Simulation summary

Compound	Case	Theory	Voronoi spin population of the atom [electrons]
baddeleyite-type HfO2	substitutional zirconium impurity at the hafnium site complexed with a substitutional yttrium impurity at the hafnium site, charge +1, spin 1, about C1 symmetry, nucleus: Zr with 7 O at 2.00 to 2.27 Å, part of the defect, 3.65 Å from the atom with the most spin	DD-PBE0 on HSE06 geometries	-0.001